r²SCAN gives Ac₂O₅Pd₂ [No. 46] an E_f of -2.12 eV/atom. r²SCAN predicts that CaLaNi₁₀ [No. 191] has an E_f of -0.16 eV/atom. r2SCAN+rVV10 predicts that BBe₂NO₆ [No. 5] has an E_f of -1.96 eV/atom. r²SCAN predicts that As₅Ca₃InW [No. 1] has an E_f of -0.76 eV/atom. r2SCAN+rVV10 gives BiGa₅P₄ [No. 25] an E_f of -0.31 eV/atom. r²SCAN gives WC-type NV [No. 187] an E_f of -1.36 eV/atom. Measurements on NV (face centred cubic, Fm-3m) find a formation enthalpy of -218 kJ/mol. r2SCAN+rVV10 gives Hg2ZnO3 [Pc] an E_f of -0.83 eV/atom. r2SCAN+rVV10 predicts that ClF₃Tc [No. 35] has an E_f of -2.03 eV/atom. r2SCAN+rVV10 gives TlPbOF [P4/nmm] an E_f of -1.57 eV/atom. r²SCAN gives perovskite YGaO3 [Pnma] (no spin) an E_f of -3.00 eV/atom. r2SCAN+rVV10 predicts that AgHg2InTe4 [Pmn21] has an E_f of -0.24 eV/atom. r2SCAN+rVV10 gives As₃Mn₃Mo [No. 12] an E_f of -0.35 eV/atom. r²SCAN gives AlCo₃ [No. 123] an E_f of -0.25 eV/atom. r2SCAN+rVV10 predicts that Co₃S₄ [No. 12] has an E_f of -0.50 eV/atom. When Co3S4 (Fd-3m) is measured, the formation enthalpy is -359.2 kJ/mol (298 K). r2SCAN+U predicts that B₂MnO₈Si₂ [No. 14] has an E_f of -2.77 eV/atom. r²SCAN gives CrGa₄N₄V₇ [No. 186] an E_f of -0.81 eV/atom. r2SCAN+rVV10 gives BaHgIn₂Te₄ [No. 125] an E_f of -0.83 eV/atom. r²SCAN gives Mo₃S₈V [No. 187] an E_f of -0.99 eV/atom. r2SCAN+rVV10 gives I-Cu₂S₄W an E_f of -0.52 eV/atom. r2SCAN+rVV10 predicts that BiOI [P3m1] has an E_f of -0.77 eV/atom. SCAN predicts that SbSiTe3 [R-3] has an E_f of -0.11 eV/atom. r²SCAN gives AlB₄Cr₄ [No. 71] an E_f of -0.42 eV/atom. r²SCAN gives N₄TiZr₂ [No. 91] an E_f of -1.68 eV/atom. r2SCAN+rVV10 gives AlBiMnSc₂ [No. 1] an E_f of -0.44 eV/atom.